First-principles data

one Br atom interacting with a free-standing 1H-WS$_{2}$ monolayer containing one V_S on its top face by HSE06-D3(BJ) on r2SCAN+rVV10 geometries (remark: barely checked against measurements) => energy of the most stable site referenced to the pristine-sheet adatom -2.01 eV